Calculated properties

orthorhombic NbCsBAsO₆ (Pna2₁, No. 33)
functional: derived from HSE06, and from the study of self-trapping (r2SCAN, with the carrier's self-interaction removed)
calculated band gap less the depth of the self-trapped hole's level: 2.26 eV

RaRu(SO4)2 (P-3)
functional: HSE06
magnetic moment: 0.0 μB/atom